Calculated properties

| Formula | Symmetry | Case | Method | Remark | Result |
|---|---|---|---|---|---|
| cubic boron monoarsenide | - | C_As-Si_B associate, charge 0, C3v symmetry, local vibrational mode: the 9th highest of 9, shared by the defect's C and Si, in a phonon gap | DFT-r2SCAN | its lab check passed, but had no case like this | harmonic vibrational frequency shift on substituting ¹³C for the defect's ¹²C -2.2 cm⁻¹; Δω_harm (²⁸Si→³⁰Si at defect Si) -6.3 cm⁻¹ |
| zinc-blende aluminium arsenide | F-43m, no. 216 | O_As-O_As associate, charge +2, C2v symmetry, local vibrational mode: the 6th highest of 10 found about its light atoms, in a phonon gap | DFT-r2SCAN | its lab check passed, but had no case like this; further local modes may be missing | harmonic wavenumber shift Δν̃ of the doubly ¹⁸O-labeled defect relative to the ¹⁶O/¹⁶O defect -7.1 cm⁻¹ |
| 2H-tungsten(IV) selenide | - | O_Se-V_W associate, 2H polytype, at the measured lattice, charge -2, C1 but nearly Cs symmetry, local vibrational mode: the 2nd highest of 3, an asymmetric W-O-W stretch | DFT-r2SCAN | the ground state's spin is unsure | isotopic shift in harmonic frequency when the defect's ¹⁶O is replaced by ¹⁸O -25.2 cm⁻¹ |
| wurtzite gallium mononitride | - | B_Ga-Be_i associate, charge +2, Cs symmetry, local vibrational mode: the 5th highest of 13 | DFT-r2SCAN | may lie within the host's longitudinal optical band | change in harmonic wavenumber when the defect's boron-11 atom is replaced by boron-10 2.2 cm⁻¹ |
| wurtzite zinc monoxide | P6_3mc, no. 186 | N_O-Si_Zn associate, charge +1, Cs symmetry, local vibrational mode: the 6th highest of 10 | DFT-r2SCAN | its lab check passed, but had no case like this; may lie within the host's longitudinal optical band | Δω_harm (²⁸Si→³⁰Si at defect Si) -0.6 cm⁻¹ |
| zinc-blende GaAs | F-43m | interstitial N, charge -1, Cs symmetry, local vibrational mode: the highest of 3 | DFT-r2SCAN | - | harmonic wavenumber shift Δν for ¹⁵N-for-¹⁴N substitution at the defect's nitrogen atom -24.8 cm⁻¹ |
| m-zirconium oxide | - | Mg_Zr-N_O associate, charge 0, at a 3-fold site of O, C1 symmetry, local vibrational mode: the only one, mainly a stretch of O-N | DFT-r2SCAN | its lab check passed, but had no case like this | harmonic wavenumber shift Δν for ¹⁵N-for-¹⁴N substitution at the defect's nitrogen atom -19.4 cm⁻¹; ¹⁶O → ¹⁸O isotope shift of the harmonic frequency for an O atom 1.38 Å from the defect N atom -25.6 cm⁻¹ |
| HfO2 | Pca21 | C on O's site next to Sc on Hf's site, charge +3, at a 3-fold site of O, C1 symmetry, local vibrational mode: the highest of 3 | DFT-r2SCAN | its lab check passed, but had no case like this | harmonic vibrational frequency shift on substituting ¹³C for the defect's ¹²C -32.1 cm⁻¹; ¹⁶O → ¹⁸O isotope shift of the harmonic frequency for an O atom 1.31 Å from the defect C atom -18.9 cm⁻¹ |
| 2H-aluminium nitride | - | N_i, charge +3, Cs symmetry, local vibrational mode: the only one, mainly a stretch of N-N | DFT-r2SCAN | - | harmonic wavenumber shift Δν for ¹⁵N-for-¹⁴N substitution at the defect's nitrogen atom -33.9 cm⁻¹; ¹⁴N → ¹⁵N isotope shift of the harmonic frequency for an N atom 1.13 Å from the defect N atom -37.1 cm⁻¹ |
| rhombohedral lanthanum aluminum oxide | R-3c, no. 167 | N_O-Sr_La associate, charge +2, C1 symmetry, local vibrational mode: the 2nd highest of 3 found about its light atoms, mainly a stretch of O-N | DFT-r2SCAN | its lab check passed, but had no case like this | harmonic wavenumber shift Δν for ¹⁵N-for-¹⁴N substitution at the defect's nitrogen atom -5.2 cm⁻¹; Δω_harm (¹⁶O → ¹⁸O at a nearby O site) -28.1 cm⁻¹ |
| CuAu-type In0.5Ga0.5As | - | Si_In-H_i associate, In and Ga in alternate (001) planes (the real alloy is mostly random), charge 0, Cs symmetry, local vibrational mode: the 4th highest of 5 | DFT-r2SCAN | - | Δω_harm (²⁸Si→³⁰Si at defect Si) -10.4 cm⁻¹ |
| alpha-aluminium oxide | - | C_O-Ge_Al associate, charge 0, C1 symmetry, local vibrational mode: the only one | DFT-r2SCAN | its lab check passed, but had no case like this | harmonic vibrational frequency shift on substituting ¹³C for the defect's ¹²C -32.5 cm⁻¹ |
| rock-salt magnesium monoxide | - | B_Mg, charge 0, C3v symmetry, local vibrational mode: the highest of 2 | DFT-r2SCAN | its lab check passed, but had no case like this | change in harmonic wavenumber when the defect's boron-11 atom is replaced by boron-10 26.0 cm⁻¹ |
| hexagonal lanthanum(III) oxide | - | Al_La-V_O associate, charge -1, at a 4-fold site of O, C1 but nearly Cs symmetry, local vibrational mode: the 2nd highest of 2, mainly a stretch of O-Al | DFT-r2SCAN | its lab check passed, but had no case like this; may lie within the host's longitudinal optical band | ¹⁶O → ¹⁸O isotope shift of the harmonic frequency for an O atom 1.85 Å from the defect Al atom -13.5 cm⁻¹ |
| 4H-carborundum | P6_3mc, no. 186 | N_C-N_i associate, 4H polytype, charge +1, Cs symmetry, local vibrational mode: the 2nd highest of 5 | DFT-r2SCAN | - | harmonic wavenumber shift Δν for double ¹⁵N-for-¹⁴N substitution of the defect's two nitrogen atoms -27.2 cm⁻¹; Δω_harm (²⁸Si→³⁰Si, one Si at 1.67 Å from defect N) -5.2 cm⁻¹ |
| cubic dicopper oxide | Pn-3m, no. 224 | V_O-H_i associate, charge -1, C2v symmetry, local vibrational mode: the highest of 2 | DFT-r2SCAN | - | change in harmonic wavenumber upon deuteration at the defect's H site -345.8 cm⁻¹; harmonic H/D frequency ratio with the defect's H replaced by D 1.397 |
| cubic indium monophosphide | F-43m, no. 216 | Be_In-O_P associate, charge +2, Cs symmetry, local vibrational mode: the 6th highest of 8 found about its light atoms | DFT-r2SCAN | - | isotopic shift in harmonic frequency when the defect's ¹⁶O is replaced by ¹⁸O -1.7 cm⁻¹ |
| zinc-blende ZnTe | - | H_i, charge -1, C2v symmetry, local vibrational mode: the highest of 4, an asymmetric Zn-H-Zn stretch | DFT-r2SCAN | - | change in harmonic wavenumber upon deuteration at the defect's H site -400.0 cm⁻¹; harmonic H/D frequency ratio with the defect's H replaced by D 1.410 |
| zinc-blende SiGe | F-43m | P on Ge's site next to interstitial F, an ordered alloy, charge 0, C3v symmetry, local vibrational mode: the highest of 5, mainly a stretch of Si-F | DFT-r2SCAN | - | Δω_harm (²⁸Si→³⁰Si, one Si at 1.76 Å from defect F) -4.3 cm⁻¹ |
| monoclinic gallia | - | Ca_Ga-N_O associate, charge +3, at a 6-fold site of Ga and a 3-fold site of O, C1 symmetry, local vibrational mode: the 2nd highest of 2, an asymmetric O-N-O stretch | DFT-r2SCAN | its lab check passed, but had no case like this | harmonic wavenumber shift Δν for ¹⁵N-for-¹⁴N substitution at the defect's nitrogen atom -18.5 cm⁻¹ |
| 2H-WS2 | P63/mmc | Nb on W's site next to interstitial H, 2H polytype, at the measured lattice, charge 0, C2v symmetry, local vibrational mode: the 2nd highest of 5 | DFT-r2SCAN | - | change in harmonic wavenumber upon deuteration at the defect's H site -463.4 cm⁻¹; harmonic H/D frequency ratio with the defect's H replaced by D 1.411 |
| ordered Hf0.5Zr0.5O2 | Pc, no. 7 | La_Hf-H_i associate, polar orthorhombic phase, Hf and Zr in alternate (001) planes, charge -2, C1 symmetry, local vibrational mode: the highest of 3 | DFT-r2SCAN | - | change in harmonic wavenumber upon deuteration at the defect's H site -419.6 cm⁻¹; harmonic H/D frequency ratio with the defect's H replaced by D 1.398 |
| cubic yttrium(III) oxide | Ia-3, no. 206 | Zr_Y-O_i associate, charge -2, C1 symmetry, local vibrational mode: the 2nd highest of 2 | DFT-r2SCAN | its lab check passed, but had no case like this; may lie within the host's longitudinal optical band | isotopic shift in harmonic frequency when the defect's ¹⁶O is replaced by ¹⁸O -2.3 cm⁻¹ |